DFT results

Q: What does RPA@r²SCAN give for NbTiC (space group R3m)?
A: The E_form is -0.6 eV/atom.

Q: What does HSE give for CuAg2SbS4 (space group I-42m) (remark: doubtful: it includes the strain energy of another functional's geometry)?
A: The E_form is -0.2 eV/atom.

Q: What does PET-MAD-S 1.6 (machine-learned potential) give for ZrMgK2S4 (space group P2/m)?
A: The E_form is -1.8 eV/atom.

Q: What does PET-MAD-S 1.6 (machine-learned potential) give for Al6P3AsSb2 (space group P3m1)?
A: The E_form is -0.5 eV/atom.

Q: What does SevenNet-l3i5 (machine-learned potential) give for Cu2ZrY (space group Fm-3m)?
A: The E_form is -0.1 eV/atom.

Q: What does HSE give for AlGaMn (space group P4_2/mmc) (remark: doubtful)?
A: The E_form is 0.0 eV/atom.

Q: What does vdW-DF2 give for Cr4MoSc (space group F-43m) (remark: doubtful: it includes the strain energy of another functional's geometry)?
A: The E_form is 0.1 eV/atom.

Task: estimate the vdW-DF-cx result for Pd4V3 (space group P6/mmm).
Answer: E_form -0.2 eV/atom